Calculated properties

MACE-MPA-0 (machine-learned potential) predicts that a (1 1 0)-oriented surface of NiK2F6 (#225) (5.7 Å film) has a surface formation energy of 0.31 J m-2. PBEsol gives the (110) surface of RuPtNi2Al4 (P4mm) (4.2 Å film) a surface formation energy of 1.90 J m-2. SCAN+rVV10 predicts that a (1 1 0)-oriented surface of CaSr2BN3 (#123) (13.0 Å film) (remark: doubtful: it includes the strain energy of another functional's geometry) has a surface formation energy of 0.67 J m-2. vdW-DF2 gives a (0 1 0)-oriented surface of AgH3NBr (#11) (8.9 Å film) (remark: doubtful: it includes the strain energy of another functional's geometry) a surface formation energy of 0.16 J m-2. LDA predicts that the (001) surface of RuNiSi (Pnma) (10.4 Å film) (remark: doubtful: it includes the strain energy of another functional's geometry) has a surface formation energy of 2.99 J m-2. PET-OMat-S+D3(BJ) (machine-learned potential) predicts that the (001) surface of GdS2 (P21/c) (3.9 Å film) has a surface formation energy of 0.73 J m-2. r²SCAN+SOC gives a (1 0 0)-oriented surface of Al2Ga2Mg (#139) (4.1 Å film) a surface formation energy of 0.83 J m-2. MEAM (force field) predicts that a (10-10)-oriented surface of Ni5Pd (#164) (4.4 Å film) has a surface formation energy of 1.82 J m-2. PBEsol+D3(BJ) predicts that the (010) surface of Cs2AgCl7 (I4/mmm) (15.1 Å film) (remark: doubtful: it includes the strain energy of another functional's geometry) has a surface formation energy of 0.23 J m-2. vdW-DF3-opt1 predicts that the (101) surface of HfV2Ga4 (I4/mmm) (16.0 Å film) (remark: doubtful: it includes the strain energy of another functional's geometry) has a surface formation energy of 1.74 J m-2. HSE06 gives a (1 1 0)-oriented surface of FeVTi2 (#123) (8.3 Å film) (remark: doubtful: it includes the strain energy of another functional's geometry) a surface formation energy of 2.47 J m-2. HSE06 gives a (11-20)-oriented surface of CuAu3 (#166) (7.1 Å film) (remark: doubtful: it includes the strain energy of another functional's geometry) a surface formation energy of 1.09 J m-2. HSE03 predicts that a (1 1 0)-oriented surface of AgLa2Sr (#99) (10.6 Å film) (remark: doubtful: it includes the strain energy of another functional's geometry) has a surface formation energy of 0.58 J m-2. SevenNet-l3i5 (machine-learned potential) gives the (10-10) surface of C14 TiCr2 (P63/mmc) (8.4 Å film) a surface formation energy of 2.10 J m-2. OFR2 gives the (010) surface of ScPd6Ga2 (C2/m) (6.7 Å film) (remark: doubtful: it includes the strain energy of another functional's geometry) a surface formation energy of 1.31 J m-2. PBEsol gives a (1 1 0)-oriented surface of CuMo (#123) (5.4 Å film) a surface formation energy of 2.89 J m-2.